Simulation summary

We ran r²SCAN+SOC on PbCl2-type CdF2 and found that its ΔEf is -2.46 eV per atom. Experiment gives CdF2 (C1 (fluorite), Fm-3m) a formation enthalpy of -700.4 kJ/mol, or -2.42 eV/atom (298.15 K).